r2SCAN molecular dynamics gives one impact of a neutral 25 eV Kr atom on (100)-oriented silicon with 13.5 × 10¹⁴ fluorine atoms/cm² added to its bare p(2×2) asymmetric-dimer surface (incident along the normal, aimed at a point 0.1 Å from the highest Si atom, on a line that passes 1.30 Å from F 0.8 Å above the top and 1.50 Å from F 0.6 Å above the top, slab at 0 K, depths below the host's highest atom, negative above it) (remark: one trajectory, not a mean) a substrate kinetic energy E_k at 1.3 fs of 0.00 eV, a substrate kinetic energy E_k at 9.8 fs of 0.00 eV, a substrate kinetic energy E_k at 18.5 fs of 0.10 eV, a substrate kinetic energy E_k at 27.9 fs of 2.16 eV, a substrate kinetic energy E_k at 34.7 fs of 6.85 eV and a substrate kinetic energy E_k at 46 fs of 11.49 eV.